Calculated properties

cleavage of the Si–O bond by H₃PO₄ in water for the SiF₃-OSiH₃ cluster model of SiO₂, 1 further explicit water, etchant at 1 mol/L, associative path
functional: PBE0-D3(BJ)/SMD//B3LYP-D4
remark: this method missed its lab check; the change with temperature is unreliable
log10 of the pseudo-first-order Eyring rate constant per bond in s⁻¹ at 80 °C and 1 mol/L etchant: 1.9
log10 of the pseudo-first-order Eyring rate constant per bond in s⁻¹ at 160 °C and 1 mol/L etchant: 2.1

SiO₂/4H-SiC(112̄0), O atom (bonded to 1 H at 1.00 Å, 1 C at 1.49 Å and 1 Si at 1.90 Å; bonded to the added H; 0.6 Å into the amorphous SiO2 from the interface) at an O vacancy with added H (charge +1; 0.7 Å into the amorphous SiO2 from the interface) in a stack
functional: DFT-HSE06
remark: one small model of the interface; the passivant doesn't stay bonded at the defect
q_O (IAO, ground state): -0.51 e

amorphous InGaZnO4 of low density (5.53 g/cm³), H atom (neighbours Zn at 1.75 Å (which has 3 O), Zn at 1.77 Å (3 O); nearest O at 2.56 and 2.71 Å) at an O vacancy with one H 2.1 Å away (charge 0; as H on metal; the missing O was bonded to 2 In and 1 Zn; the metals nearest to the vacant site are In at 2.1 Å, In at 2.1 Å, Zn at 2.4 Å, Zn at 3.6 Å and Zn at 3.6 Å)
functional: HSE06 on r2SCAN geometries
remark: not checked against measurements; a learned potential made the glass; the structure isn't a minimum in HSE06; it may ionize in a larger cell; this form is never the stable one in HSE06
¹H Fermi contact hyperfine coupling: 57.7 MHz
A_min(¹H) (hyperfine principal value of smallest magnitude): 55.0 MHz
principal ¹H hyperfine coupling constant of intermediate magnitude: 55.7 MHz
¹H HFCC (largest-magnitude principal component): 62.4 MHz

cubic BAs (space group F4̄3m, no. 216), Hᵢ, charge -1, C3v symmetry, local vibrational mode: the 2nd highest of 4, a bend or wag of H across its bond to B, 2-fold degenerate
functional: DFT-r2SCAN
change in harmonic wavenumber upon deuteration at the defect's H site: -335.0 cm⁻¹
H/D wavenumber ratio in the harmonic approximation on deuteration of the defect: 1.390

polar orthorhombic (Pca21) Hf0.5Zr0.5O2 with La on 6.25% of the cation sites, Y on 6.25% of the cation sites and compensating vacancies on 3.12% of the O sites, stress-free, one quasi-random Hf14Zr14La2Y2O62 cell
functional: r2SCAN+rVV10
remark: not checked against measurements
Hill-averaged bulk modulus: 205 GPa
G_VRH: 91 GPa

SiCl₃/O-covered δ-Ni₂Si(100) (b < a < c, Ni-terminated, 7.6 O/nm²), 1.05 nm² cell
functional: RPBE//rev-vdW-DF2
remark: the same calculation in rev-vdW-DF2 missed its lab check on clean surfaces; the surface itself rearranges; the layer rearranges into a higher form than its reference, and a lower one may exist; the layer has a lower arrangement that the search missed; may include a further rebuilding of the surface
E_f [HCl(g)/SiH₄(g)/H₂(g) reference]: -2.24 eV
adsorption energy penalty vs. the clean surface (positive = weaker binding): 0.56 eV

zinc-blende ZnTe, v_Zn, in its lowest form at each charge
functional: DD-r2SCAN
remark: not checked against measurements
double acceptor level (2-/1-) above Ev: 0.54 eV
pressure coefficient of the energy separation from the VBM up to the (-1/-2) level: -4 meV/GPa
pressure coefficient of the energy separation from the (-1/-2) level up to the CBM: 110 meV/GPa

hexagonal InN, Rh_In
functional: DFT-r2SCAN
nearest-neighbour Rh–N distance, charge state +2: 1.94 Å
magnitude of the Rh displacement from its lattice site for defect charge +2: 0.03 Å